Simulation summary

When a vacuum-separated ZrO2 (-111) slab containing 6 cation layers and constructed from the monoclinic structure (space group P21/c) (unpassivated, 44 Å² cell containing 2 Lu_Zr and 1 oxygen vacancy, dopants in the first cation layer at the surface) is calculated with one-shot HSE06 on r2SCAN+rVV10 orbitals and geometries (remark: not checked against measurements), the E_sol, Lu from bixbyite Lu2O3, monoclinic ZrO2 given off is -0.091 eV per Lu.